## CoNi7 (Fm-3m), double counting: fixed, bands: r2scan, kelvin: 600
r2SCAN+DMFT at 600 K with a fixed double counting results
relative DMFT spectral weight of the magnetic ions at the poorer gap edge (taken as 0 for no gap or a gap set by a wide band): 0.00 %
mean persistent Co moment (DMFT): 1.01 Bohr magnetons